Relaxed structures from a DFT study of MgAl2O4 (Fd-3m); in tension along [111]

They can include metastable forms, forms that only their symmetry keeps from distorting, and reference structures, such as a clean host or a free molecule. Many lattices were held, and may come from another functional.

The crystal (MgAl2O4), relaxed in r2SCAN with its tensile strain held at 1% and its other strains free:
{"group": "R-3m", "cell": {"a": 5.701, "c": 14.13}, "sites": [["Al", "3b", 0, 0, 0.5], ["Al", "9e", 0, 0.5, 0], ["Mg", "6c", 0, 0, 0.1259], ["O", "6c", 0, 0, 0.264], ["O", "18h", 0.036, 0.518, 0.2545]]}

The crystal (MgAl2O4), relaxed in r2SCAN with its tensile strain held at 2.5% and its other strains free:
{"group": "R-3m", "cell": {"a": 5.685, "c": 14.34}, "sites": [["Al", "3b", 0, 0, 0.5], ["Al", "9e", 0, 0.5, 0], ["Mg", "6c", 0, 0, 0.1272], ["O", "6c", 0, 0, 0.2647], ["O", "18h", 0.0357, 0.5179, 0.2544]]}

The crystal (MgAl2O4), relaxed in r2SCAN with its tensile strain held at 5% and its other strains free:
{"group": "R-3m", "cell": {"a": 5.663, "c": 14.689}, "sites": [["Al", "3b", 0, 0, 0.5], ["Al", "9e", 0, 0.5, 0], ["Mg", "6c", 0, 0, 0.129], ["O", "6c", 0, 0, 0.266], ["O", "18h", 0.0352, 0.5176, 0.2543]]}

The crystal (MgAl2O4), relaxed in r2SCAN with its tensile strain held at 7.5% and its other strains free:
{"group": "R-3m", "cell": {"a": 5.644, "c": 15.039}, "sites": [["Al", "3a", 0, 0, 0], ["Al", "9d", 0, 0.5, 0.5], ["Mg", "6c", 0, 0, 0.3694], ["O", "6c", 0, 0, 0.2325], ["O", "18h", 0.0346, 0.5173, 0.7542]]}

The crystal (MgAl2O4), relaxed in r2SCAN with its tensile strain held at 10% and its other strains free:
{"group": "R-3m", "cell": {"a": 5.631, "c": 15.389}, "sites": [["Al", "3a", 0, 0, 0], ["Al", "9d", 0, 0.5, 0.5], ["Mg", "6c", 0, 0, 0.3689], ["O", "6c", 0, 0, 0.2311], ["O", "18h", 0.0343, 0.5172, 0.7541]]}

The crystal (MgAl2O4), relaxed in r2SCAN with its tensile strain held at 12.5% and its other strains free:
{"group": "R-3m", "cell": {"a": 5.62, "c": 15.739}, "sites": [["Al", "3b", 0, 0, 0.5], ["Al", "9e", 0, 0.5, 0], ["Mg", "6c", 0, 0, 0.1314], ["O", "6c", 0, 0, 0.271], ["O", "18h", 0.0336, 0.5168, 0.2539]]}

The crystal (MgAl2O4), relaxed in r2SCAN with its tensile strain held at 15% and its other strains free:
{"group": "R-3m", "cell": {"a": 5.619, "c": 16.088}, "sites": [["Al", "3a", 0, 0, 0], ["Al", "9d", 0, 0.5, 0.5], ["Mg", "6c", 0, 0, 0.371], ["O", "6c", 0, 0, 0.2266], ["O", "18h", 0.0339, 0.5169, 0.7539]]}

The crystal (MgAl2O4), relaxed in r2SCAN with its tensile strain held at 20% and its other strains free:
{"group": "R-3m", "cell": {"a": 5.639, "c": 16.788}, "sites": [["Al", "3b", 0, 0, 0.5], ["Al", "9e", 0, 0.5, 0], ["Mg", "6c", 0, 0, 0.1196], ["O", "6c", 0, 0, 0.2796], ["O", "18h", 0.0352, 0.5176, 0.2543]]}

The crystal (MgAl2O4), relaxed in r2SCAN with its tensile strain held at 22.5% and its other strains free:
{"group": "R-3m", "cell": {"a": 5.652, "c": 17.138}, "sites": [["Al", "3a", 0, 0, 0], ["Al", "9d", 0, 0.5, 0.5], ["Mg", "6c", 0, 0, 0.385], ["O", "6c", 0, 0, 0.2179], ["O", "18h", 0.0359, 0.5179, 0.7548]]}

The crystal (MgAl2O4), relaxed in r2SCAN with its tensile strain held at 25% and its other strains free:
{"group": "R-3m", "cell": {"a": 5.666, "c": 17.487}, "sites": [["Al", "3a", 0, 0, 0], ["Al", "9d", 0, 0.5, 0.5], ["Mg", "6c", 0, 0, 0.39], ["O", "6c", 0, 0, 0.2151], ["O", "18h", 0.0365, 0.5182, 0.7555]]}

The crystal (MgAl2O4), relaxed in r2SCAN with its tensile strain held at 17.5% and its other strains free:
{"group": "R-3m", "cell": {"a": 5.625, "c": 16.438}, "sites": [["Al", "3a", 0, 0, 0], ["Al", "9d", 0, 0.5, 0.5], ["Mg", "6c", 0, 0, 0.3748], ["O", "6c", 0, 0, 0.2237], ["O", "18h", 0.0343, 0.5171, 0.754]]}

The crystal (MgAl2O4), relaxed in PBEsol with its tensile strain held at 1% and its other strains free:
{"group": "R-3m", "cell": {"a": 5.721, "c": 14.181}, "sites": [["Al", "3a", 0, 0, 0], ["Al", "9d", 0, 0.5, 0.5], ["Mg", "6c", 0, 0, 0.3741], ["O", "6c", 0, 0, 0.2361], ["O", "18h", 0.0359, 0.5179, 0.7545]]}

The crystal (MgAl2O4), relaxed in PBEsol with its tensile strain held at 2.5% and its other strains free:
{"group": "R-3m", "cell": {"a": 5.705, "c": 14.392}, "sites": [["Al", "3a", 0, 0, 0], ["Al", "9d", 0, 0.5, 0.5], ["Mg", "6c", 0, 0, 0.3728], ["O", "6c", 0, 0, 0.2354], ["O", "18h", 0.0356, 0.5178, 0.7544]]}

The crystal (MgAl2O4), relaxed in PBEsol with its tensile strain held at 5% and its other strains free:
{"group": "R-3m", "cell": {"a": 5.682, "c": 14.743}, "sites": [["Al", "3b", 0, 0, 0.5], ["Al", "9e", 0, 0.5, 0], ["Mg", "6c", 0, 0, 0.1291], ["O", "6c", 0, 0, 0.2659], ["O", "18h", 0.0352, 0.5176, 0.2543]]}

The crystal (MgAl2O4), relaxed in PBEsol with its tensile strain held at 7.5% and its other strains free:
{"group": "R-3m", "cell": {"a": 5.662, "c": 15.094}, "sites": [["Al", "3b", 0, 0, 0.5], ["Al", "9e", 0, 0.5, 0], ["Mg", "6c", 0, 0, 0.1305], ["O", "6c", 0, 0, 0.2672], ["O", "18h", 0.0346, 0.5173, 0.2542]]}

The crystal (MgAl2O4), relaxed in PBEsol with its tensile strain held at 10% and its other strains free:
{"group": "R-3m", "cell": {"a": 5.647, "c": 15.445}, "sites": [["Al", "3a", 0, 0, 0], ["Al", "9d", 0, 0.5, 0.5], ["Mg", "6c", 0, 0, 0.3687], ["O", "6c", 0, 0, 0.2313], ["O", "18h", 0.0342, 0.5171, 0.7541]]}

The crystal (MgAl2O4), relaxed in PBEsol with its tensile strain held at 12.5% and its other strains free:
{"group": "R-3m", "cell": {"a": 5.637, "c": 15.796}, "sites": [["Al", "3b", 0, 0, 0.5], ["Al", "9e", 0, 0.5, 0], ["Mg", "6c", 0, 0, 0.1314], ["O", "6c", 0, 0, 0.2705], ["O", "18h", 0.0338, 0.5169, 0.254]]}

The crystal (MgAl2O4), relaxed in PBEsol with its tensile strain held at 15% and its other strains free:
{"group": "R-3m", "cell": {"a": 5.633, "c": 16.147}, "sites": [["Al", "3b", 0, 0, 0.5], ["Al", "9e", 0, 0.5, 0], ["Mg", "6c", 0, 0, 0.1302], ["O", "6c", 0, 0, 0.2727], ["O", "18h", 0.0337, 0.5169, 0.2538]]}

The crystal (MgAl2O4), relaxed in PBEsol with its tensile strain held at 22.5% and its other strains free:
{"group": "R-3m", "cell": {"a": 5.67, "c": 17.2}, "sites": [["Al", "3a", 0, 0, 0], ["Al", "9d", 0, 0.5, 0.5], ["Mg", "6c", 0, 0, 0.3859], ["O", "6c", 0, 0, 0.2181], ["O", "18h", 0.0367, 0.5184, 0.7548]]}

The crystal (MgAl2O4), relaxed in PBEsol with its tensile strain held at 20% and its other strains free:
{"group": "R-3m", "cell": {"a": 5.653, "c": 16.849}, "sites": [["Al", "3a", 0, 0, 0], ["Al", "9d", 0, 0.5, 0.5], ["Mg", "6c", 0, 0, 0.3799], ["O", "6c", 0, 0, 0.2211], ["O", "18h", 0.0354, 0.5177, 0.7544]]}

The crystal (MgAl2O4), relaxed in PBEsol with its tensile strain held at 17.5% and its other strains free:
{"group": "R-3m", "cell": {"a": 5.64, "c": 16.498}, "sites": [["Al", "3b", 0, 0, 0.5], ["Al", "9e", 0, 0.5, 0], ["Mg", "6c", 0, 0, 0.1255], ["O", "6c", 0, 0, 0.2758], ["O", "18h", 0.0344, 0.5172, 0.254]]}

The crystal (MgAl2O4), relaxed in RPBE with its tensile strain held at 1% and its other strains free:
{"group": "R-3m", "cell": {"a": 5.807, "c": 14.391}, "sites": [["Al", "3b", 0, 0, 0.5], ["Al", "9e", 0, 0.5, 0], ["Mg", "6c", 0, 0, 0.1258], ["O", "6c", 0, 0, 0.2641], ["O", "18h", 0.0361, 0.518, 0.2545]]}

The crystal (MgAl2O4), relaxed in RPBE with its tensile strain held at 2.5% and its other strains free:
{"group": "R-3m", "cell": {"a": 5.792, "c": 14.605}, "sites": [["Al", "3b", 0, 0, 0.5], ["Al", "9e", 0, 0.5, 0], ["Mg", "6c", 0, 0, 0.127], ["O", "6c", 0, 0, 0.2648], ["O", "18h", 0.0358, 0.5179, 0.2544]]}

The crystal (MgAl2O4), relaxed in RPBE with its tensile strain held at 5% and its other strains free:
{"group": "R-3m", "cell": {"a": 5.771, "c": 14.961}, "sites": [["Al", "3b", 0, 0, 0.5], ["Al", "9e", 0, 0.5, 0], ["Mg", "6c", 0, 0, 0.1287], ["O", "6c", 0, 0, 0.2661], ["O", "18h", 0.0353, 0.5177, 0.2543]]}

The crystal (MgAl2O4), relaxed in RPBE with its tensile strain held at 7.5% and its other strains free:
{"group": "R-3m", "cell": {"a": 5.755, "c": 15.317}, "sites": [["Al", "3b", 0, 0, 0.5], ["Al", "9e", 0, 0.5, 0], ["Mg", "6c", 0, 0, 0.1298], ["O", "6c", 0, 0, 0.2676], ["O", "18h", 0.0349, 0.5174, 0.2541]]}

The crystal (MgAl2O4), relaxed in RPBE with its tensile strain held at 10% and its other strains free:
{"group": "R-3m", "cell": {"a": 5.742, "c": 15.673}, "sites": [["Al", "3a", 0, 0, 0], ["Al", "9d", 0, 0.5, 0.5], ["Mg", "6c", 0, 0, 0.3697], ["O", "6c", 0, 0, 0.2307], ["O", "18h", 0.0344, 0.5172, 0.754]]}

The crystal (MgAl2O4), relaxed in RPBE with its tensile strain held at 12.5% and its other strains free:
{"group": "R-3m", "cell": {"a": 5.735, "c": 16.029}, "sites": [["Al", "3b", 0, 0, 0.5], ["Al", "9e", 0, 0.5, 0], ["Mg", "6c", 0, 0, 0.1298], ["O", "6c", 0, 0, 0.2713], ["O", "18h", 0.0341, 0.517, 0.2538]]}

The crystal (MgAl2O4), relaxed in RPBE with its tensile strain held at 15% and its other strains free:
{"group": "R-3m", "cell": {"a": 5.737, "c": 16.386}, "sites": [["Al", "3a", 0, 0, 0], ["Al", "9d", 0, 0.5, 0.5], ["Mg", "6c", 0, 0, 0.3736], ["O", "6c", 0, 0, 0.2257], ["O", "18h", 0.0342, 0.5171, 0.7538]]}

The crystal (MgAl2O4), relaxed in RPBE with its tensile strain held at 20% and its other strains free:
{"group": "R-3m", "cell": {"a": 5.759, "c": 17.098}, "sites": [["Al", "3b", 0, 0, 0.5], ["Al", "9e", 0, 0.5, 0], ["Mg", "6c", 0, 0, 0.1164], ["O", "6c", 0, 0, 0.2806], ["O", "18h", 0.0355, 0.5177, 0.2542]]}

The crystal (MgAl2O4), relaxed in RPBE with its tensile strain held at 22.5% and its other strains free:
{"group": "R-3m", "cell": {"a": 5.771, "c": 17.454}, "sites": [["Al", "3b", 0, 0, 0.5], ["Al", "9e", 0, 0.5, 0], ["Mg", "6c", 0, 0, 0.1118], ["O", "6c", 0, 0, 0.2832], ["O", "18h", 0.0361, 0.518, 0.2546]]}

The crystal (MgAl2O4), relaxed in RPBE with its tensile strain held at 25% and its other strains free:
{"group": "R-3m", "cell": {"a": 5.786, "c": 17.81}, "sites": [["Al", "3a", 0, 0, 0], ["Al", "9d", 0, 0.5, 0.5], ["Mg", "6c", 0, 0, 0.3928], ["O", "6c", 0, 0, 0.2143], ["O", "18h", 0.0366, 0.5183, 0.7552]]}

The crystal (MgAl2O4), relaxed in RPBE with its tensile strain held at 17.5% and its other strains free:
{"group": "R-3m", "cell": {"a": 5.746, "c": 16.742}, "sites": [["Al", "3b", 0, 0, 0.5], ["Al", "9e", 0, 0.5, 0], ["Mg", "6c", 0, 0, 0.1217], ["O", "6c", 0, 0, 0.2776], ["O", "18h", 0.0347, 0.5174, 0.2539]]}
